Na₂LiSbO₄ (space group P6̄m2, #187), +0.5% biaxial strain in the (0001) plane by PBEsol => εzz (z normal to the (0001) plane) -0.438 %